Simulation summary

Ca₂PdAl₃ (space group P6₃/mmc, #194), substitutional sodium on the calcium site (Na_Ca), 1 in 12 by r2SCAN meta-GGA => substitutional energy 0.93 eV
CaPtP (space group Pmc2₁, #26), (110) face, 11.5 Å film by DFT (PBEsol) => specific surface energy 1.39 J/m2
Ta4W3Mo (space group Pmmm), Pb substituting for Ta (next to 4 Mo and 4 W), 1 in 16 by OFR2 (remark: doubtful: it includes the strain energy of another functional's geometry) => substitutional energy 2.50 eV
Ti₅FeN₆ (space group C2/m, #12), (010) face, 13.4 Å film by r2SCAN meta-GGA (remark: not the ground state) => total magnetic moment per atom 0.33 μ_B/atom
Ti₂CoGa (space group P4/mmm, #123) by PBEsol+DMFT => maximum long-time d-shell magnetic moment in the paramagnetic phase 0.284 Bohr magnetons, max. d-shell μ_inst 1.649 Bohr magnetons, quasiparticle mass renormalization 1.358
Ti₃TaC₂ (space group R3̄m, #166), neutral titanium vacancy defect (v_Ti), 24-atom cell by DFT (PBEsol) => mean density of states in a window of roughly ±0.4 eV centred on EF 0.596 states/eV per atom
Na2TlAs (space group P21/m), neutral Na-on-Tl antisite, 32-atom cell, from the pure elements by DFT (PBEsol) => formation energy -0.18 eV
Nb₂VW₉ (space group Immm, #71) by PET-OMAD-S (machine-learned potential) => Voigt–Reuss–Hill shear modulus 99.33 GPa, E_VRH 264.4 GPa, ω_max(Γ) of the simulation cell 257.4 cm⁻¹, VW₃–NbW₃ mixing energy (Fm3̄m endmembers as reference) 7.183 meV/atom, ν (Hill average) 0.331, isotropic aggregate VP 4.865 km s⁻¹
Fe2Al (space group I4/mmm), (110) surface, 10.1 Å film by HISS => mean density of states in a window of roughly ±0.2 eV centred on EF 0.220 states/eV per atom, spin polarization P close to the Fermi level 3.83 %, max. atomic spin moment ms 3.218 Bohr magnetons
Rb₂CuTaSe₄ (space group Fddd, #70), (010) face, 17.3 Å film by HSE06 hybrid DFT => EA 2.78 eV
LaY₂ScIn₄ (space group R3̄m, #166), (101̄0) face, 7.6 Å film by vdW-DF3-opt1 (remark: doubtful: it includes the strain energy of another functional's geometry) => specific surface energy 1.10 J/m2
Hf₃Co₂Ge₃ (space group Cmcm, #63) by r2SCAN meta-GGA => mass per unit volume 11.45 g/cc, mean nearest-neighbor separation 2.495 Å, unit-cell parameter a 3.928 Å, b-axis lattice constant 9.713 Å, cell length c 13.25 Å, average distance from Ge to its 9 nearest neighbors 2.686 Å
CsCl-type SmRh by PBEsol+SOC => mean density of states in a window of roughly ±0.2 eV centred on EF 4.684 states/eV per atom, max. atomic spin moment ms 5.273 Bohr magnetons, maximum on-site orbital magnetic moment (absolute value) 2.067 Bohr magnetons
Ti₂CoNiSi₂ (space group Pmc2₁, #26) by r²SCAN+rVV10 => mean density of states in a window of roughly ±0.4 eV centred on EF 0.666 states/eV per atom
YNiAl₃ (space group Pnma, #62), (001) face, 5.3 Å film by DFT (PBEsol) => specific surface energy 1.83 J/m2
Ta₄Nb₄CN₃ (space group P3m1, #156), neutral nitrogen vacancy defect (v_N) (site 2 of 3), 48-atom cell by r2SCAN meta-GGA => mean radial shift ⟨Δr⟩ of the defect's first neighbours (negative if inward) 0.006 Å, largest displacement magnitude among host-lattice atoms 0.027 Å